| Crystal | Space group | System | Theory | Remark | Relative energy (lowest-energy step site set to zero) [eV] |
|---|---|---|---|---|---|
| RuAl | Pm3̄m | adsorbed atomic O on the (110) surface, unreconstructed, with the step along [1-11], on the vicinal (5 4 -1) surface with terraces 10.9 Å wide, one O per 10.3 Å of step, with O at the step, bonded to 1 Al of the step's edge, 1 Ru of the step's edge and 1 Ru of the step's foot | DFT (PBEsol) | not checked against measurements; on a coarse k-mesh; may be a saddle | 0.20 |
| Rh | Fm3̄m | adsorbed atomic N on the (111) surface, unreconstructed vicinal (332), close-packed B-type steps (triangular microfacet), terrace width 12.3 Å, one N per 8.0 Å of step length, N at a step site bound to 1 step-edge Rh | DFT (PBEsol) | not checked against measurements; on a coarse k-mesh; may be a saddle | 1.60 |